Calculated properties

| Crystal | System | Theory | Remark | Share of surface-reflected electrons that conserve k∥ | Probability of electron reflection into another band |
|---|---|---|---|---|---|
| Al termination of θ-CuAl2(100) at an adsorbate coverage of one C atom per simulation cell | terminated with the top layer 1.09 Å above the next ((Al)) layer, surface cell area 115 Å² | r2SCAN | not checked against measurements; the bare face reconstructs in this cell; includes a change of the whole surface's reconstruction | 0.58 | 0.35 |
| molybdenum (100) surface (bcc) with one chemisorbed or physisorbed nitrogen atom per cell | slab supercell with a 159 Å² surface area per side | r2SCAN | not checked against measurements; the bare face reconstructs in this cell | 0.66 | 0.42 |